We ran PBE0-D3(BJ)/SMD//B3LYP-D4 on aqueous H₂O₂ with NH₃ oxidizing the Ge-Ge bond of the germanium model cluster GeH(OH)₂-GeH₃ (nonconcerted oxidation, 3 additional explicit H₂O, 1 M preformed etchant complex) (remark: this method missed its lab check) and found that its complexation free energy at 25 °C (reactant complex minus separated reactants) is 18.7 kJ/mol, its Gibbs energy of the addition intermediate at 25 °C measured from the isolated reactants is 41.8 kJ/mol, its ΔG(25 °C) for separated reactants → TS2 (Ge–Ge and O–O cleavage with Ge–O formation and H transfer) is 92.0 kJ/mol and its ΔG(separated reactants → product complex) at 25 °C is -337.7 kJ/mol.